Calculated properties

## FeNi2Ir (P4/mmm)
r²SCAN results
magnitude of the spin contribution to the iron magnetic moment in the presence of SOC: 3.22 μB
magnitude of the spin contribution to the nickel magnetic moment in the presence of SOC: 0.86 μB
magnitude of the spin contribution to the iridium magnetic moment in the presence of SOC: 0.60 μB
net μ_spin (SOC): 5.31 μB per formula unit

## BaCuHg2F8 (P-1)
r2SCAN+U results
magnitude of the spin contribution to the copper magnetic moment in the presence of SOC: 0.78 μB

## Tl3Cu2F7 (I4/mmm)
r²SCAN results
magnitude of the spin contribution to the copper magnetic moment in the presence of SOC: 0.74 μB

## K3ZnNp2O9 (P-3m1)
r²SCAN results
magnitude of the spin contribution to the neptunium magnetic moment in the presence of SOC: 0.47 μB

## LaMn2AmO6 (Pmc21)
r2SCAN+U results
magnitude of the spin contribution to the manganese magnetic moment in the presence of SOC: 3.36 μB
magnitude of the spin contribution to the americium magnetic moment in the presence of SOC: 5.20 μB
net μ_spin (SOC): 2.25 μB per formula unit

## TlAg2RuCl8 (P2/m)
r2SCAN+rVV10 results
magnitude of the spin contribution to the ruthenium magnetic moment in the presence of SOC: 0.72 μB

## Rb4AgNp3O12 (Im-3m)
r2SCAN+U results
magnitude of the spin contribution to the silver magnetic moment in the presence of SOC: 0.19 μB
magnitude of the spin contribution to the neptunium magnetic moment in the presence of SOC: 0.97 μB

## EuIr4In2Ge4 (I-42m)
r²SCAN results
magnitude of the spin contribution to the europium magnetic moment in the presence of SOC: 6.75 μB